Calculated properties

Formula, Space group, Theory, Remark, Bulk over shear modulus, Longitudinal sound speed [km/s], Transverse sound speed [km/s], Mean sound speed [km/s], Debye temperature [K], Minimum lattice thermal conductivity [W/(m K)]
Y6BiSb2Se3, "C2/m, no. 12", r2SCAN+rVV10, "metallic, and in good metals electrons carry most of the heat", 1.65, 4.57, 2.65, 2.94, 292, 0.61